Simulation summary

- Sr₂Ta₅O₉ [P4/mmm]: r2SCAN+rVV10 ρ 9.94 g/cm³, energy relative to the most stable decomposition products 32 meV per atom, E_coh 7.32 eV atom⁻¹, total DOS at the Fermi energy 0.13 per eV per atom
- HgAu2SiSe2S2 [C2]: DFT (r2SCAN) ρ 6.80 g/cm³, energy relative to the most stable decomposition products 107 meV per atom, E_coh 3.13 eV atom⁻¹
- smirnite (Bi₂O₂(TeO₃)): DFT (r2SCAN) ρ 7.75 g/cm³, energy relative to the most stable decomposition products -25 meV per atom, E_coh 3.90 eV atom⁻¹ [observed: density = 7.78 g/cm³ (smirnite, specific gravity)]
- Hf₂SnSb₃ [P4̄m2]: r2SCAN+rVV10 ρ 9.89 g/cm³, energy relative to the most stable decomposition products 24 meV per atom, E_coh 4.65 eV atom⁻¹, total DOS at the Fermi energy 0.30 per eV per atom
- α-cobalt pyrophosphate [P2₁/c]: r2SCAN+U ρ 3.98 g/cm³, energy relative to the most stable decomposition products -14 meV per atom
- Zr₄PtAl [I422]: DFT (r2SCAN) ρ 7.93 g/cm³, energy relative to the most stable decomposition products 28 meV per atom, E_coh 5.93 eV atom⁻¹, total DOS at the Fermi energy 0.91 per eV per atom
- Tb₁₀In₃Sb₃ [P6̄2m]: r2SCAN+rVV10 ρ 8.46 g/cm³, energy relative to the most stable decomposition products -6 meV per atom, total DOS at the Fermi energy 0.52 per eV per atom
- RbCu₃S₂ [C2/m]: r2SCAN+rVV10 ρ 5.18 g/cm³, energy relative to the most stable decomposition products 18 meV per atom, E_coh 3.80 eV atom⁻¹